| Compound | Case | Functional | Result |
|---|---|---|---|
| gas-phase protonolysis TS for VOCl3 + HI → VOCl2I + HCl | S = 0 pathway | ωB97X-D3(BJ) | V···Cl separation in the bond undergoing cleavage 2.37 Å; Mayer bond order of the scissile vanadium–chlorine bond 0.74; H···I separation in the bond undergoing cleavage 1.76 Å; Mayer bond order of the scissile hydrogen–iodine bond 0.63; forming V–I bond length 2.80 Å; Mayer bond index for the forming V-I bond 0.67 |
| the gas-phase ligand exchange VCl4 + AlI3 → VCl3I + AlClI2 | - | ωB97X-D3(BJ) | V–Cl interatomic distance for the bond that reacts in the first reactant 2.12 Å; MBO of the reacting V–Cl bond in reactant 1 1.20; net charge on the V atom in reactant 1 by Hirshfeld partitioning 0.34 e; length of the aluminum–iodine bond that reacts in the second reactant 2.43 Å; Mayer's bond order for the reacting aluminum-iodine bond in the second-listed reactant 1.29; Hirshfeld charge at the Al center of the second reactant 0.35 e |
| gas-phase transition state for the protolysis VOCl3 + (CH3)3CNH2 → VO((CH3)3CNH)Cl2 + HCl | S = 0 pathway | ωB97X-D3(BJ) | V···Cl separation in the bond undergoing cleavage 3.00 Å; Mayer bond order of the scissile vanadium–chlorine bond 0.32; H···N separation in the bond undergoing cleavage 1.34 Å; Mayer bond order of the scissile hydrogen–nitrogen bond 0.32; forming V–N bond length 1.91 Å; Mayer bond index for the forming V-N bond 0.88 |
| gas-phase reaction VCl4 + H2O2 → V(OOH)Cl3 + HCl | - | ωB97X-D3(BJ) | V–Cl interatomic distance for the bond that reacts in the first reactant 2.12 Å; MBO of the reacting V–Cl bond in reactant 1 1.20; net charge on the V atom in reactant 1 by Hirshfeld partitioning 0.34 e; length of the hydrogen–oxygen bond that reacts in the second reactant 0.97 Å; Mayer's bond order for the reacting hydrogen-oxygen bond in the second-listed reactant 0.98 |